Calculated properties

- Sc2InN3 in No. 139: DFT-LDA lowest optical phonon frequency at Γ (imaginary shown as negative) 132.0 1/cm
- ScRuZn2 in Fm-3m: SevenNet-0 (machine-learned potential) lowest optical phonon frequency at Γ (imaginary shown as negative) -34.41 1/cm
- TaTe2, two-dimensional crystal: GGA-PBEsol lowest optical phonon frequency at Γ (imaginary shown as negative) 108.8 1/cm
- GaBP2 in P-4m2: PET-OMAD-S (machine-learned potential) lowest optical phonon frequency at Γ (imaginary shown as negative) 157.6 1/cm
- cubic antiperovskite Ba3NAs, +1% uniaxial deformation along [111]: PET-OMat-S (machine-learned potential) lowest optical phonon frequency at Γ (imaginary shown as negative) -139.5 1/cm
- CdHgSSe in R3m, +1.6% uniaxial strain along [0001]: Stillinger-Weber (force field) lowest optical phonon frequency at Γ (imaginary shown as negative) 64.46 1/cm
- Mg2CdZnSe4 in No. 156: PET-OMAD-S+D3(BJ) (machine-learned potential) lowest optical phonon frequency at Γ (imaginary shown as negative) 28.74 1/cm
- Ge3Si5 in No. 38, -0.8% uniaxial deformation along [010]: r²SCAN lowest optical phonon frequency at Γ (imaginary shown as negative) 81.55 1/cm